Simulation summary

Within r2SCAN+SOC, ZrZnIn2 in P4/mmm is found to have a ΔEf of -0.4 eV/atom.

Hf2 Pd1 Si2 in Immm was studied in mBEEF, where its ΔEf equals -0.9 eV/atom.

Within optPBE-vdW, BaSrSTe in R3m is found to have a ΔEf of -2.1 eV/atom.

Ir2 Sc1 Ta1 in Cmmm was studied in r2SCAN meta-GGA, where its ΔEf equals -0.8 eV/atom.

Within SCAN+rVV10, Al1 F6 Sb1 in R-3 (remark: doubtful: it includes the strain energy of another functional's geometry) is found to have a ΔEf of -3.1 eV/atom.

Within vdW-DF-cx, Ba2 H7 Re1 in Cm is found to have a ΔEf of -0.5 eV/atom.

ordered W0.375Mo0.625 in P4mm was studied in HSE06 hybrid DFT (remark: doubtful: it includes the strain energy of another functional's geometry), where its ΔEf equals 0.0 eV/atom.

Within SCAN+rVV10, Cd3 Mg3 S5 Te1 in P3m1 is found to have a ΔEf of -1.1 eV/atom.

Within MS-PBEl, SrRhGa6 in P4/mmm is found to have a ΔEf of -0.5 eV/atom.

Within HSE06 hybrid DFT, In3 Sb1 Te6 Y2 in Cm is found to have a ΔEf of -0.8 eV/atom.

Within r2SCAN+D3(BJ), Cd1 S3 Zn2 in P31m is found to have a ΔEf of -1.0 eV/atom.

Au1 K1 S1 in Cmcm was studied in MACE-MPA-0 (machine-learned potential) (remark: doubtful: it relaxed to a cell whose proportions differ from the given one's by over 8%), where its ΔEf equals -0.8 eV/atom.

Within DFT (PBEsol), Cd2 Ga1 Na1 S2 Se2 in Fmm2 is found to have a ΔEf of -0.7 eV/atom.

Co2 Mn1 Sc2 Sn1 in P-3m1 was studied in DFT-LDA (remark: doubtful: it includes the strain energy of another functional's geometry), where its ΔEf equals -0.2 eV/atom.

Within DFT-LDA, Au2 Ba1 Ga1 in R-3m is found to have a ΔEf of -0.6 eV/atom.

ZnBiTe in Pmn21 was studied in SevenNet-0 (machine-learned potential) (remark: doubtful: it relaxed to a cell whose proportions differ from the given one's by over 8%), where its ΔEf equals -0.1 eV/atom.